Calculated properties

Compound, Space group, System, Method, Result
Ir1 Ni6 O8, Fm3̄m, -, DFT (r2SCAN), magnetic moment 0.1 Bohr magnetons per atom
BaLa2Sn2Se, Pmmn, -, r2SCAN+rVV10, magnetic moment 0.0 Bohr magnetons per atom
In1 La3 N2, P6₃/mmc, (0001) slab, DFT (r2SCAN), surface energy 0.8 J/m^2
β-oxovanadium(V) phosphate, -, (001) slab, DFT (r2SCAN), surface energy 0.7 J/m^2